Calculated properties

According to r²SCAN, Ag2PtSr5 [C2/c, No. 15] has a density of states within about 0.4 eV of the Fermi level of 0.571 states/eV per atom.

At the r2SCAN+rVV10 level, Zn_Co (next to 10 Co and 2 W) in Co8W [I4/mmm, No. 139] (on 1 of 24 sublattice sites) shows a density of states within about 0.4 eV of the Fermi level of 0.977 states/eV per atom, a spin polarisation near the Fermi level of -38.66 %, a net spin moment of the cell of 34.45 μB and a largest spin moment on one atom of 1.780 μB.

At the BEEF-vdW level, neutral Mn_Ge (site 1 of 3) in MnCu3La2Ge4 [P-4m2, No. 115] (30-atom supercell) shows a density of states within about 0.4 eV of the Fermi level of 0.464 states/eV per atom, a spin polarisation near the Fermi level of -7.45 %, a net spin moment of the cell of 15.93 μB and a largest spin moment on one atom of 3.770 μB.

At the r2SCAN+D3(BJ) level, Nb substituting for Al in Ti3AlC [Pm-3m] (25% Nb) shows a density of states within about 0.4 eV of the Fermi level of 0.653 states/eV per atom.